Calculated properties

| Formula | Space group | Case | Method | Trap level E_t − E_v (+/0) [eV] | Donor ionization energy (+/0) [eV] |
|---|---|---|---|---|---|
| stannite Cu2HgSiTe4 | I-42m | Cr(Cu) center | HSE | 0.25 | 0.65 |